Computed values

With r2SCAN+U, we obtain for Rb3Mn2Pd2F12 in Cmmm a ΔE$_{f}$ of -2.50 eV atom⁻¹.
With r2SCAN+rVV10, we obtain for RbTbS$_{2}$ in No. 140 a ΔE$_{f}$ of -1.90 eV atom⁻¹.
With r2SCAN, we obtain for Ce2AlCrO6 in Fm-3m a ΔE$_{f}$ of -3.31 eV atom⁻¹.
Calculations on MnRuOs in No. 38 with PBE yield a ΔE$_{f}$ of 0.01 eV atom⁻¹.
Calculations on PaNiIn in No. 216 with r2SCAN yield a ΔE$_{f}$ of -0.31 eV atom⁻¹.
Calculations on NaSnC6 in P-3m1 with r2SCAN+rVV10 yield a ΔE$_{f}$ of -0.05 eV atom⁻¹.
With r2SCAN, we obtain for LuFeGa$_{5}$ in No. 123 (no spin) a ΔE$_{f}$ of -0.32 eV atom⁻¹.
With vdW-DF3-opt2, we obtain for NaSnP in P63mc a ΔE$_{f}$ of -0.33 eV atom⁻¹.
Calculations on Gd2Pd2Pt5 in C2 with r2SCAN yield a ΔE$_{f}$ of -0.88 eV atom⁻¹.
With PBE, we obtain for Lu$_{6}$O$_{7}$S$_{2}$ in No. 6 a ΔE$_{f}$ of -3.18 eV atom⁻¹.
Calculations on Cu$_{3}$TaSe$_{3}$S in No. 160 with HSE06 yield a ΔE$_{f}$ of -0.69 eV atom⁻¹.
With r2SCAN+rVV10, we obtain for Cu$_{2}$PtTe$_{2}$I$_{2}$ in No. 164 a ΔE$_{f}$ of -0.27 eV atom⁻¹.